DFT results

free-standing (011) slab of polar orthorhombic (Pca21) HfO₂ with 8 cation layers, polar axis c, with 1 × (Cl⁻ added on the positive face and H⁺ added on the negative face) per 37 Å² cell by HSE06 on r2SCAN+rVV10 geometries (remark: not checked against measurements; rough, as the bare film leaves this phase) => energy change from the bare film (per pair of charges put on the faces, taking up HCl, negative if favorable) -1.260 eV
free-standing (011) slab of polar orthorhombic (Pca21) ZrO₂ with 8 cation layers, polar axis c, with 1 NH3 taken up on each face per 38 Å² cell by r2SCAN on r2SCAN+rVV10 geometries (remark: not checked against measurements; includes the effect of the field from its faces' net charge; it may have no barrier to the lower form; rough, as the bare film leaves this phase; only metastable) => energy change from the bare film (per NH3 taken up, negative if favorable) -0.230 eV